hexagonal MnNb3S6 (space group P6322, #182) by r²SCAN+rVV10 -> energy of formation -1.34 eV per atom
Rb2AgCeF6 (space group P21/c) by r²SCAN+U -> energy of formation -3.15 eV per atom
hexagonal yttrium disilicide by r2SCAN -> energy of formation -0.55 eV per atom
tetragonal NaTlS2 (space group I4/mcm, #140) by r2SCAN -> energy of formation -0.65 eV per atom
monoclinic Na5VO4F2 (space group P21, #4) by r2SCAN -> energy of formation -2.51 eV per atom
NaBeN (space group Pnma) by r2SCAN -> energy of formation -0.71 eV per atom
Ag2InGaTe4 (space group I-4) by HSE06 -> energy of formation -0.41 eV per atom
C2H2N3Cl (space group Cmc21) by r²SCAN+D4 -> energy of formation 0.17 eV per atom
cubic Mn3AlC (space group Pm-3m, #221) by r2SCAN -> energy of formation -0.18 eV per atom
Be3N2 (space group P63/mmc) by r²SCAN+rVV10 -> energy of formation -1.23 eV per atom [expt.: formation enthalpy = -571.1 kJ/mol (hexagonal, 298.15 K)]
ScCu4Au (space group F-43m) by r2SCAN -> energy of formation -0.33 eV per atom
cubic NaCd2 (space group Fd-3m, #227) by r2SCAN -> energy of formation -0.13 eV per atom [expt.: NaCd2 (γ): formation enthalpy = -35 kJ/mol]